Computed values

4H-copper in P6₃/mmc, hexagonal
functional: SCAN
remark: doubtful
D(E) averaged from about 0.2 eV below to about 0.2 eV above EF: 0.295 states/eV per atom

Pd₂Co₅ in C2/m, monoclinic, (100) in-plane biaxial strain of +3%
functional: PBEsol
D(E) averaged from about 0.2 eV below to about 0.2 eV above EF: 1.106 states/eV per atom
degree of spin polarisation around EF: -73.18 %
maximum spin magnetic moment on a single atom: 1.820 μ_B
average in-plane stress (tensile positive): 9.838 GPa

B1 cerium monosulfide
functional: PBE+D3
remark: doubtful
D(E) averaged from about 0.2 eV below to about 0.2 eV above EF: 2.376 states/eV per atom

Fe6Co in C2/m, +0.8% biaxial strain in the (001) plane
functional: PBE
D(E) averaged from about 0.2 eV below to about 0.2 eV above EF: 0.725 states/eV per atom
degree of spin polarisation around EF: 19.83 %
maximum spin magnetic moment on a single atom: 2.490 μ_B
total energy per atom referenced to zero strain: 1.307 meV/atom
average in-plane stress (tensile positive): 2.736 GPa

BaGe (barium monogermanide) in Cmcm, orthorhombic
functional: r2SCAN
D(E) averaged from about 0.2 eV below to about 0.2 eV above EF: 0.233 states/eV per atom

Mo₅Nb₂Ti in Cm, monoclinic, (001) in-plane biaxial strain of -2.4%
functional: r2SCAN
D(E) averaged from about 0.2 eV below to about 0.2 eV above EF: 0.618 states/eV per atom
total energy per atom referenced to zero strain: 22.52 meV/atom
average in-plane stress (tensile positive): -8.898 GPa

Pb₃Sr in Pm3̄m, cubic
functional: LAK
remark: doubtful
D(E) averaged from about 0.2 eV below to about 0.2 eV above EF: 0.484 states/eV per atom
mean Fermi velocity ⟨vF⟩: 4.749 10⁵ m/s

PbCrTe3, sheet
functional: PBE
D(E) averaged from about 0.2 eV below to about 0.2 eV above EF: 0.427 states/eV per atom
degree of spin polarisation around EF: 0.54 %
maximum spin magnetic moment on a single atom: 2.898 μ_B

WTaS₄ in P6̄m2, hexagonal, (0001) in-plane biaxial strain of -2%
functional: PBE
D(E) averaged from about 0.2 eV below to about 0.2 eV above EF: 0.384 states/eV per atom

AgNS₂ in Imm2, orthorhombic, at 8 gigapascals
functional: revTPSS
D(E) averaged from about 0.2 eV below to about 0.2 eV above EF: 0.448 states/eV per atom
mean Fermi velocity ⟨vF⟩: 4.692 10⁵ m/s

ZrN (zirconium(III) nitride) in P6₃/mmc, hexagonal
functional: r2SCAN
D(E) averaged from about 0.2 eV below to about 0.2 eV above EF: 0.328 states/eV per atom

Sn in Pm-3m, at 4 GPa
functional: revPBE
D(E) averaged from about 0.2 eV below to about 0.2 eV above EF: 0.506 states/eV per atom
mean Fermi velocity ⟨vF⟩: 14.04 10⁵ m/s